| compound | system | method | remark | isotropic Zn-67 hyperfine coupling constant of the atom with the largest spin density, charge state +1 [MHz] |
|---|---|---|---|---|
| an O vacancy near the interface of amorphous Al2O3 on amorphous InGaZn4O7 | 0.1 Å into the amorphous Al2O3 from interface 1, at a site bonded to 2 Al + 2 Zn | HSE06 | one site in one model; this method missed its lab check | 381.3 |